First-principles data

Calculations on monoclinic SrY2Zr6N9 (space group C2/m) (compare: mixture) with LDA yield a LDA equilibrium volume of 12.49 Å³/atom and an energy of formation ΔEf (DFT-LDA) of -2.026 eV/atom.